DFT results

| Crystal | Space group | Theory | Remark | Energy of mixing from Sr3TaN3 and Ba3TaN3 in the Cmcm structure [meV/atom] |
|---|---|---|---|---|
| Ba5SrTa2N6 | Amm2 | PET-MAD-S 1.6+D3(BJ) (machine-learned potential) | doubtful: the cell and its end members may not have kept one structure | 17.31 |